Simulation summary

crystal & space group & case & theory & remark & result \\
\hline
isolated Ag adatom on Pt(111) under 3% biaxial compressive strain & - & - & RPBE & the same calculation in r2SCAN+rVV10 missed its lab check on metal adatoms & adsorption energy from the free atom (negative if bound) -2.008 eV \\
α-Al$_2$O$_3$ & No. 167 & chlorine–carbon complex (Cl$_{O}$–C$_{Al}$), charge 0, C1 symmetry, local vibrational mode: the 2nd highest of 2, an asymmetric O-C-O stretch & HSE06 at r²SCAN's lattice & its lab check passed, but had no case like this & harmonic wavenumber 1031 cm-1 \\
aqueous oxidation of the Si-Si bond of SiF3-SiH2PH2 (a cluster model of phosphorus-doped silicon) by H2O2 & - & multistep oxidation in 1 M etchant with 3 extra explicit solvent waters & ωB97M-V/C-PCM//B3LYP-D4 & this method missed its lab check; in ωB97M-V/SMD it lies below a neighboring minimum, so is no barrier from that side & Gibbs energy of the second transition state relative to the separated reactants (H transfer, 25 °C) 35.4 kJ/mol \\
polar orthorhombic (Pca21) HfO2 with La on 12.5% of the cation sites and F on 6.25% of the anion sites & - & stress-free, one quasi-random Hf28La4O60F4 cell & r²SCAN+rVV10 & not checked against measurements & Hill bulk modulus 207 GPa; Hill shear modulus 98 GPa \\
interstitial Mo in amorphous TeO$_2$ & - & q = +2, E$_F$ = E$_g$/2 above the VBM, average of the lowest-energy sites of all cells & HSE06 on r²SCAN geometries & not checked against measurements; a learned potential made the glass & solution energy (against a free Mo atom) -6.27 eV \\
bare Mo(110) surface & - & surface Mo atom (bonded to 10 Mo, and to N of the adsorbate; 0.1 Å above the adsorbate-free surface's top heavy atom) beside intact adsorbed HNEt2, at a coverage of 0.89/nm² & RPBE ΔSCF on r²SCAN+rVV10 geometries & its lab check passed, but had no case like this & core-level Mo 3d5/2 binding energy (from the Fermi level, calibrated to one measured line) 227.80 eV; core-level Mo 3d5/2 binding-energy shift (relative to the substrate's own line) -0.10 eV \\
InAl3P4 & P-43m & interstitial W, an ordered alloy & HSE06 & a lower state may be missing; this method missed its lab check on levels & zero phonon line (hole capture at charge 0) 1.33 eV; relaxation energy (hole capture at charge 0) 0.17 eV; mean phonon energy (hole capture at charge 0) 42 meV; lower bound on the Huang Rhys factor (hole capture at charge 0) 4.0; classical barrier to nonradiative capture (hole capture at charge 0) 2.00 eV; emission peak if radiative (hole capture at charge 0) 1.16 eV \\
shorted capacitor of tetragonal (P4mm) BaTiO3 (001) on SrO-ended SrRuO3(001) and under TiN(001) & - & 17 cation planes thick, ending in TiO2, cubic perovskite SrRuO3 and rock-salt TiN strained to fit the film, abrupt single-domain model, polarized away from the top interface, planes counted from the interface that the polarization points away from & r²SCAN+rVV10 & not checked against measurements; the top electrode is strained by up to 6.1% & out-of-plane polar cation-anion offset in cation plane 13 0.14 Å; out-of-plane polar cation-anion offset in cation plane 14 0.13 Å; out-of-plane polar cation-anion offset in cation plane 15 0.14 Å; out-of-plane polar cation-anion offset in cation plane 16 0.13 Å; out-of-plane polar cation-anion offset in cation plane 17 0.10 Å \\